First-principles data

Formula & Space group & System & Theory & Remark & Result \\
\hline
Mg3Y3IrPt2 & P-62m & - & LDA & - & DOS within ~0.2 eV of E$_{F}$ 0.636 states/eV per atom \\
Cu$_{6}$PdRh & P4/mmm, no. 123 & point defect v$_\text{Pd}^{×}$, 32-atom cell, from the pure elements & GGA-PBEsol & - & formation energy 1.88 eV \\
Cu2CdGeSe2S2 & Fmm2 & - & HSEsol & - & strong-absorption onset (α = 10 μm⁻¹) 2.123 eV; R at 589 nm 28.97 %; n(589 nm) 3.264; 589 nm extinction coefficient 0.444; n(193 nm) 2.294; 193 nm extinction coefficient 1.803 \\
Sn$_{2}$Ni$_{3}$Cu$_{2}$ & Cm, no. 8 & (010) facet, 5.8 Å film & HISS & doubtful: it includes the strain energy of another functional's geometry & surface energy γ 1.10 J m⁻² \\
AlGeO$_{3}$ & P$\bar{3}$1m, no. 162 & - & r²SCAN & - & theoretical minimum direct energy gap 4.104 eV \\
NaMnCl3 & R-3 & (10-11) surface, 21.6 Å film & GGA-PBEsol & - & maximum spin magnetic moment on a single atom 4.445 μ_B \\
Rh$_{6}$CaGe$_{3}$Sb & P$\bar{6}$m2, no. 187 & point defect In$_\text{Ge}$, 1 in 9 & BEEF-vdW & - & DOS within ~0.4 eV of E$_{F}$ 0.426 states/eV per atom \\
Sc6GaN7 & I4/mmm & Mg substituting for Sc (site 1 of 3), 8.33% Mg & r²SCAN & - & unit cell dimension a 3.157 angstrom; lattice parameter c 31.11 angstrom; mean dopant–neighbour distance over the 6 closest atoms 2.223 angstrom; ΔV$_{atom}$/V$_{atom}$ -0.615 % \\
Ru & R$\bar{3}$m, no. 166 & - & OFR2 & - & DOS within ~0.2 eV of E$_{F}$ 0.865 states/eV per atom; mean carrier speed at the Fermi energy 5.432 10⁵ m/s \\
GaAlAsSb & Pmc21 & (010) surface, 7.2 Å film & HSE & - & average nearest-neighbor distance ⟨d$_{NN}$⟩ 2.517 angstrom; distance between the top and bottom atomic planes of the slab 5.380 angstrom; separation of the closest pair of atoms 2.485 angstrom \\
ZnPd$_{4}$Sr$_{2}$Si$_{3}$ & P$\bar{4}$m2, no. 115 & - & GGA-PBEsol & - & K$_{0}$ 105 GPa \\
Ni$_{2}$RhTe$_{6}$ & P$\bar{3}$1m, no. 162 & (10$\bar{1}$0) facet, 17.5 Å film & HSE & - & E$_{vac}$ − E$_{F}$ 5.18 eV \\
Ni$_{5}$Pt$_{7}$ & P2/m, no. 10 & - & r²SCAN & - & DOS within ~0.4 eV of E$_{F}$ 1.024 states/eV per atom; spin polarization near E$_{F}$ -48.53 %; maximum spin magnetic moment on a single atom 1.001 μ_B \\
TiRhP & P-62m & (10-10) surface, 16.2 Å film & SevenNet-l3i5 (machine-learned potential) & - & surface energy γ 1.23 J m⁻² \\
SnNi$_{4}$Sr$_{2}$As$_{3}$ & P$\bar{4}$m2, no. 115 & point defect Pb$_\text{Sn}$, 1 in 4 & HSE12s & - & DOS within ~0.4 eV of E$_{F}$ 0.422 states/eV per atom \\
Au3Ag7Al & P3 & neutral Ag-on-Au antisite, 33-atom cell, from the pure elements & GGA-PBEsol & - & formation energy 0.17 eV \\
OsFrF$_{6}$ & R$\bar{3}$, no. 148 & point defect Li$_\text{i}^{×}$, 24-atom cell & GGA-PBEsol & - & maximum host-atom displacement 0.729 angstrom \\
Cu2PbTe3 & Cm & - & HSE & - & DOS within ~0.4 eV of E$_{F}$ 0.338 states/eV per atom \\
ThCs$_{2}$I$_{6}$ & P$\bar{3}$m1, no. 164 & (10$\bar{1}$0) facet, 14.5 Å film & HSE & - & average nearest-neighbor distance ⟨d$_{NN}$⟩ 3.270 angstrom; distance between the top and bottom atomic planes of the slab 12.49 angstrom; separation of the closest pair of atoms 3.035 angstrom \\
Cd$_{5}$S$_{3}$Se$_{2}$ & Cm, no. 8 & (010) facet, 6.3 Å film & HSE06@PBE & - & theoretical band-gap energy 2.47 eV \\
CuNb$_{2}$Ti & P4mm, no. 99 & (110) facet, 4.6 Å film & HSE & doubtful: it includes the strain energy of another functional's geometry & surface energy γ 2.06 J m⁻² \\
IrP2 & P21/c & Ru substituting for Ir, 1 in 12 & mBEEF & doubtful: it includes the strain energy of another functional's geometry & ΔE$_{sub}$ 0.96 eV \\
RhYPO & P4/nmm, no. 129 & (100) facet, 7.8 Å film & PBEsol+DMFT & - & maximum long-time d-shell magnetic moment in the paramagnetic phase 0.045 μ_B; largest instantaneous d-electron local moment 1.201 μ_B; QP mass enhancement 1.067 \\
Fe$_{2}$Mn$_{5}$ & C2/c, no. 15 & (001) facet, 9.4 Å film & MEAM (force field) & - & surface energy γ 1.83 J m⁻² \\
pyrite-type SnO$_{2}$ & - & point defect W$_\text{Sn}$, 1 in 8 & r²SCAN & doubtful: the moment doesn't fit the electron count, so bands are partly filled on this k-mesh & total spin moment per cell 1.531 μ_B; maximum spin magnetic moment on a single atom 1.162 μ_B \\
TiB2 & P-3m1 & Zr substituting for Ti, 1 in 18 & SevenNet-0 (machine-learned potential) & - & ΔE$_{sub}$ 0.61 eV \\
PdMn$_{2}$Hf$_{3}$ & P4/mmm, no. 123 & (110) facet, 6.7 Å film & HSEsol & - & theoretical band-gap energy 0.00 eV \\
Ga$_{2}$TeS & P6$_{3}$mc, no. 186 & two-dimensional structure, 1 layer & HISS+SOC & doubtful & VBM depth below vacuum 5.15 eV \\
VSb$_{2}$Se$_{4}$ & P$\bar{1}$, no. 2 & point defect Mo$_\text{V}$ (site 1 of 2), 1 in 4 & r2SCAN+rVV10 & doubtful: it includes the strain energy of another functional's geometry & ΔE$_{sub}$ 2.31 eV \\
TiCa$_{2}$O$_{4}$ & Fddd, no. 70 & point defect Ca$_\text{i}^{×}$, 28-atom cell, from the pure elements & r²SCAN & - & formation energy 3.13 eV \\
Zn$_{2}$BaAsSb & P4/nmm, no. 129 & - & LDA & - & K$_{0}$ 61 GPa \\
CuSrO$_{2}$ & Cmcm, no. 63 & point defect Gd$_\text{Sr}$, 1 in 8 & PET-OMat-S (machine-learned potential) & - & ΔE$_{sub}$ -1.50 eV \\